DFT results

At the r2SCAN meta-GGA level, La5Sc4Au4 [I4/m] shows a relative change in magnetic moment per unit volumetric strain, (dM/M)/(dV/V) of 3.92 and a K of 51.5 GPa.

At the r2SCAN meta-GGA level, PdPt3 [Pm-3m] shows a relative change in magnetic moment per unit volumetric strain, (dM/M)/(dV/V) of 5.32 and a K of 246 GPa.